Compound	Case	Theory	Remark	Initial-state O 1s binding-energy shift (relative to its element's mean in the defect-free film) [eV]	Initial-state O 1s binding-energy shift (relative to the same atom without the defect) [eV]
amorphous InGaZnO4 of low density (5.24 g/cm³)	O atom (bonded to 1 In, 1 Ga and 1 Zn; 3.32 Å from the defect) at an O vacancy (charge +2; the missing O was bonded to 1 In, 1 Ga and 1 Zn; nearest metals In at 2.2 Å, Zn at 2.7 Å, Ga at 2.8 Å, Zn at 3.0 Å and Zn at 3.2 Å)	DFT (r2SCAN)	not checked against measurements; a learned potential made the glass; without the cell's charged background, about 0.2 eV higher per unit of positive charge; with the core hole its sign may differ	-0.15	0.27